## one Hf atom on a free-standing octahedral (1T) HfS2 monolayer missing one S atom from the upper face and a nearest S atom from the lower face, saddle-point geometry for through-sheet diffusion
r²SCAN+rVV10 results
remark: the spin state depends on the k-mesh
Hirshfeld-partitioned spin magnetization on Hf: 0.42 Bohr magnetons
M_tot: 0.0 Bohr magnetons